First-principles data

DFT-r2SCAN predicts that As on O's site in α-Ga2O3 (R-3c) (charge +5, As relaxed off the site, like an interstitial beside a vacancy) (remark: rough, as a distortion around the defect is nearly unstable) has an on-site force constant of As along the softest direction of 11.1 eV/Å², an on-site force constant of As along the intermediate principal axis of 25.9 eV/Å² and a maximum principal value of the onsite force-constant tensor Φii of the arsenic atom of 33.1 eV/Å².